{"compound": "Ba₃V₂O₇", "space_group": "I4/mmm", "system": "AFM, alternating (100) planes", "method": "DFT (r2SCAN)", "magnetic moment [μB/atom]": 0.00}
{"compound": "Fe₂Pd₉Bi", "space_group": "I4/mmm", "system": "at a pressure of 5 GPa", "method": "DFT (r2SCAN)", "remark": "not the ground state", "magnetic moment [μB/atom]": 0.76}
{"compound": "CdFeC₂O₆", "space_group": "R3̄", "system": "ferromagnetic order", "method": "r2SCAN+rVV10", "magnetic moment [μB/atom]": 0.40}
{"compound": "Ni2PdAl", "space_group": "P4/mmm", "method": "OFR2", "magnetic moment [μB/atom]": 0.19}
{"compound": "CsCrTe2", "space_group": "R3m", "system": "+1% biaxial strain in the (0001) plane", "method": "hybrid DFT (HSE06)", "magnetic moment [μB/atom]": 0.75}
{"compound": "Tl₄MnSnF₁₂", "space_group": "R3̄m", "system": "+1% equibiaxial strain in (0001), other strain components zero", "method": "DFT (PBEsol)", "magnetic moment [μB/atom]": 0.17}
{"compound": "Hf₂VS₆", "space_group": "R3̄", "system": "(0001) in-plane biaxial strain of +3%", "method": "rMGGAC", "magnetic moment [μB/atom]": 0.11}
{"compound": "Cu₄Ni₂SiGeO₁₀", "space_group": "Cm", "system": "uniaxial strain ∥ [001]: +1.5%", "method": "DFT (PBEsol)", "remark": "doubtful: two programs disagree under PBEsol", "magnetic moment [μB/atom]": 0.23}